Computed values

At the PBE+D3(BJ) level, trigonal Sn$_2$S$_3$Se (P3m1, #156) shows a lowest Γ-point phonon frequency excluding acoustic modes (imaginary reported as negative) of 29.14 cm-1. According to SevenNet-l3i5 (machine-learned potential), YTiAl2O6 (I-42m) has a lowest Γ-point phonon frequency excluding acoustic modes (imaginary reported as negative) of -262.1 cm-1. According to PET-OMAD-S (machine-learned potential), hexagonal CdZn (P-6m2, #187) (remark: doubtful: it relaxed to a cell whose proportions differ from the given one's by over 8%) has a lowest Γ-point phonon frequency excluding acoustic modes (imaginary reported as negative) of 89.64 cm-1. According to PET-MAD-S 1.6 (machine-learned potential), trigonal In$_2$AsSb (P3m1, #156) has a lowest Γ-point phonon frequency excluding acoustic modes (imaginary reported as negative) of 36.39 cm-1. According to SevenNet-0 (machine-learned potential), NbZr2SiO8 (I-4) has a lowest Γ-point phonon frequency excluding acoustic modes (imaginary reported as negative) of 56.80 cm-1. According to SevenNet-l3i5 (machine-learned potential), monoclinic LuLaTa$_2$O$_8$ (P2, #3) has a lowest Γ-point phonon frequency excluding acoustic modes (imaginary reported as negative) of 39.40 cm-1. According to MACE-MPA-0 (machine-learned potential), tetragonal CoRuAl$_2$ (P4/mmm, #123) has a lowest Γ-point phonon frequency excluding acoustic modes (imaginary reported as negative) of 165.1 cm-1. According to DFT-PBE, rhombohedral SiGe (R3m, #160) has a lowest Γ-point phonon frequency excluding acoustic modes (imaginary reported as negative) of 56.40 cm-1. According to DFT-PBEsol, W3Ni (Pm-3m) has a lowest Γ-point phonon frequency excluding acoustic modes (imaginary reported as negative) of 152.1 cm-1. At the DFT-r2SCAN level, NaO4I (I41/a) (+2.4% uniaxial strain along [110]) shows a lowest Γ-point phonon frequency excluding acoustic modes (imaginary reported as negative) of 98.72 cm-1. According to MACE-MPA-0 (machine-learned potential), hexagonal LaGdRu$_6$Sn$_4$ (P6/mmm, #191) has a lowest Γ-point phonon frequency excluding acoustic modes (imaginary reported as negative) of -77.03 cm-1. At the DFT-PBE level, trigonal PbZnSeTe (P3m1, #156) shows a lowest Γ-point phonon frequency excluding acoustic modes (imaginary reported as negative) of 22.32 cm-1. At the DFT (LDA) level, Cs2Ga2SO3 (R-3m) shows a lowest Γ-point phonon frequency excluding acoustic modes (imaginary reported as negative) of -167.1 cm-1. According to GFN1-xTB (tight binding), rock-salt TiN (Fm-3m) (-4.5% biaxial strain in the (001) plane, other dimensions held) has a lowest Γ-point phonon frequency excluding acoustic modes (imaginary reported as negative) of 273.6 cm-1. At the DFT-PBEsol level, orthorhombic ScPb$_2$TaO$_6$ (Amm2, #38) shows a lowest Γ-point phonon frequency excluding acoustic modes (imaginary reported as negative) of 44.37 cm-1. According to DFT-PBEsol, orthorhombic ZnSiN$_2$ has a lowest Γ-point phonon frequency excluding acoustic modes (imaginary reported as negative) of 139.9 cm-1, an average high-frequency dielectric constant of 5.161 and a static refractive index n(0) averaged over directions of 2.272. When ZnSiN2 (Pna21) is measured, the refractive index is 2.205 (film, at 676.4 nm, along c, TE max guided mode, assumed to be n_z). According to PET-OMat-S (machine-learned potential), monoclinic Cr$_3$FeAs$_4$ (P2/m, #10) has a lowest Γ-point phonon frequency excluding acoustic modes (imaginary reported as negative) of -100.2 cm-1. According to DFT (LDA), SbAs (R3m) (+3% shear strain between [11-20] and [0001]) has a lowest Γ-point phonon frequency excluding acoustic modes (imaginary reported as negative) of 115.9 cm-1. According to DFT-r2SCAN, 1H-CaAlSi ((0001) in-plane biaxial strain of +1.5%) has a lowest Γ-point phonon frequency excluding acoustic modes (imaginary reported as negative) of 124.0 cm-1. According to PET-OMAD-S (machine-learned potential), trigonal HgZnTe$_2$ (P3m1, #156) has a lowest Γ-point phonon frequency excluding acoustic modes (imaginary reported as negative) of 24.36 cm-1. At the PET-OMAD-S (machine-learned potential) level, Ba4Ta2O9 (P63/m) (+2.4% biaxial strain in the (0001) plane, other dimensions held) shows a lowest Γ-point phonon frequency excluding acoustic modes (imaginary reported as negative) of 35.58 cm-1. At the PET-OMAD-S (machine-learned potential) level, γ-TiAl (P4/mmm) shows a lowest Γ-point phonon frequency excluding acoustic modes (imaginary reported as negative) of 267.6 cm-1. According to MACE-MPA-0+D3(BJ) (machine-learned potential), BeCd2HgTe4 (Pmm2) has a lowest Γ-point phonon frequency excluding acoustic modes (imaginary reported as negative) of 19.02 cm-1. According to DFT-PBE, orthorhombic W$_2$MoSi$_6$ (C222, #21) ((100) in-plane biaxial strain of +2.4%) has a lowest Γ-point phonon frequency excluding acoustic modes (imaginary reported as negative) of 136.3 cm-1.